Computed values

formula  system  method  remark  segregation energy E_seg (zero: solute substituting in bulk NiSi, negative: bound) [eV]
C substituting for Si at the coincidence interface of Pnma NiSi(010) with two sheets of graphene  substituting on the most open Si site, one solute atom per 1.13 nm², matched at 4:21 surface cells, rotated by 12.6°, graphene strained by 2.4% and 1%  r2SCAN+rVV10  not checked against measurements; an idealized interface, with no sites tried inside the graphene; a lower, rearranged form isn't counted  -0.89
Si-site P substitution at the coincidence interface joining Pnma NiSi(010) to Ta-terminated WC-type TaN(0001)  substituting on the most compressed Si site, one solute atom per 1.42 nm², matched at 5:19 surface cells, rotated by 7.4°, TaN strained by 3.5% and -3%  r2SCAN  not checked against measurements; an idealized interface, with no sites tried inside the TaN  -0.28